Simulation summary

Task: estimate the DFT (LDA) result for CsCl-type SrTe in Pm-3m (at 1 GPa).
Answer: onset of strong absorption (10 per μm) 1.552 eV, reflectance at 589 nm 30.60 %, refractive index at 589 nm 3.262, extinction coefficient at 589 nm 0.799, refractive index at 193 nm 1.511 and extinction coefficient at 193 nm 2.342
Experiment gives SrTe (Fm-3m) at ambient pressure a refractive index of 2.408 (at 589 nm).

Task: estimate the DFT (LDA) result for Sr2ZrRuO6 in I4/m, #87 (remark: doubtful: it includes the strain energy of another functional's geometry).
Answer: formation energy -2.93 eV per atom

Task: estimate the HSEsol result for monoclinic zinc tungstate (ε = +2% along [001], all other strain components zero).
Answer: calculated smallest direct gap 4.385 eV

Task: estimate the TASK result for MgZn5STe3Se2 in Pm, #6.
Answer: electron effective mass 0.20 electron masses